Calculated properties

Q: What does r²SCAN give for tetragonal Ba2SrMoO6 (I4/m)?
A: The calculated direct band gap is 2.71 eV.

Task: estimate the r²SCAN result for cubic La6Mg23S (Fm-3m).
Answer: average volume of lanthanum atoms by Bader partitioning 29.3 Å3, average volume of magnesium atoms by Bader partitioning 24.9 Å3 and average volume of sulfur atoms by Bader partitioning 27.7 Å3

Task: estimate the r²SCAN result for tetragonal CoNiRh2 (I-4m2) (remark: metallic, and in good metals electrons carry most of the heat).
Answer: bulk modulus divided by modulus of rigidity 2.43, speed of sound (longitudinal) 5.74 km s⁻¹, S-wave velocity VS 2.96 km s⁻¹, mean sound velocity vm 3.31 km s⁻¹, Debye temperature θD 424 K and κ_min 1.2 W m-1 K-1

Task: estimate the r²SCAN result for monoclinic WNi4Rh (C2/m).
Answer: worst-axis ρ0λ 12.3 ×10⁻¹⁶ Ω m² and spin polarization of the current 6 %

Q: What does r²SCAN give for tetragonal La5AuAl19 (I4mm)?
A: The average volume of lanthanum atoms by Bader partitioning is 23.8 Å3, the average volume of gold atoms by Bader partitioning is 35.2 Å3 and the average volume of aluminum atoms by Bader partitioning is 19.7 Å3.

Task: estimate the r²SCAN result for orthorhombic La2MnCo2 (Immm).
Answer: electronic DOS at the Fermi energy 0.80 per eV per atom

Q: What does r²SCAN+rVV10 give for tetragonal Sn3AsTe2 (I4/mmm)?
A: The Sn 5s electron count per atom (filled states) is 1.8, the mean energy of the filled tin 5s states measured from the Fermi level is -6.32 eV, the Sn 5p electron count per atom (filled states) is 2.0, the As 4s electron count per atom (filled states) is 1.7, the mean energy of the filled arsenic 4s states measured from the Fermi level is -10.55 eV and the As 4p electron count per atom (filled states) is 3.6.

Task: estimate the r²SCAN result for monoclinic BaSn2O3 (C2).
Answer: B0 40 GPa

Q: What does r²SCAN give for ZrTiO4 (C2/m)?
A: The average volume of zirconium atoms by Bader partitioning is 10.7 Å3, the average volume of titanium atoms by Bader partitioning is 7.2 Å3 and the average volume of oxygen atoms by Bader partitioning is 15.2 Å3.

Q: What does r²SCAN give for monoclinic Sr2YTcO6 (P21/c)?
A: The main component Vzz of the EFG tensor at Tc is -10.2 ×10²¹ V/m², the asymmetry parameter of the electric field gradient at Tc is 0.12, the modulus of the technetium nuclear quadrupole coupling e²Qq/h is 31.9 MHz and the Tc NQR frequency ν_NQR (highest line) is 5.30 MHz.

Q: What does r²SCAN+rVV10 give for Cs3TlCa2Cl9 (P-3m1)?
A: The effective mass of electrons is 8.40 mₑ.

Task: estimate the r²SCAN result for Na3Mg2SbSe6 (C2/m).
Answer: V/N 23.3 Å³/atom